[HSE] wurtzite aluminum nitride, gallium-on-aluminum substitution neighboring a zirconium-on-aluminum substitution, charge 0, spin 1/2, about Cs symmetry: net spin on all the Al atoms = 0.16 electrons, net spin on all the Ga atoms = 0.01 electrons, net spin on all the N atoms = 0.22 electrons, net spin on all the Zr atoms = 0.60 electrons